1. Mg2EuAs2 (P-3m1): LDA magnetic moment per atom 1.4 μ_B/atom
2. Mg2BiN (R-3m): PET-OMat-S (machine-learned potential) Voigt–Reuss–Hill shear modulus 26.82 GPa, E_VRH 71.23 GPa, elastic constant C11 168.8 GPa, elastic constant C12 71.75 GPa, elastic constant C13 4.60 GPa, elastic constant C33 140.5 GPa
3. LiBaTlSb2 (I-4m2): r2SCAN mean density of states in a window of roughly ±0.2 eV centred on EF 0.166 states/eV per atom
4. TaWPd2 (P4mm): vdW-DF3-opt1 average volume per atom 16 Å^3/atom
5. Ti3TaIn2 (P4/mmm), under an applied pressure of 7.5 GPa: SCAN+rVV10 mean density of states in a window of roughly ±0.2 eV centred on EF 0.594 states/eV per atom
6. In3Al2P3As2 (Imm2), +2% equibiaxial strain in (001): PBEsol calculated band gap 0.8 eV
7. LiBaP (P-6m2): r2SCAN calculated band gap 1.0 eV
8. GaSbTa2O8 (P2): MACE-MPA-0 (machine-learned potential) highest phonon frequency at q = 0 for the cell used in the calculation 803.5 cm^-1
9. MoAu8 (I4/mmm): EAM (force field) elastic constant C44 41.11 GPa, Poisson's ratio (Voigt–Reuss–Hill average) 0.420, longitudinal acoustic velocity (polycrystalline average) 3.297 km s⁻¹, polycrystalline transverse sound velocity 1.227 km s⁻¹, Debye temperature ΘD from the average sound velocity 161.0 K
10. In2Ga3N5 (I-4m2), under an applied pressure of 2 GPa: r2SCAN50+SOC average volume per atom 12 Å^3/atom
11. OsSbS (P21/c): mBJ calculated band gap 1.4 eV [observed: band gap = 1.2 eV (thermal gap, from data above 700 K, resistivity vs temperature)]
12. YHfPt4Ga2 (P-6m2): PBEsol average volume per atom 18 Å^3/atom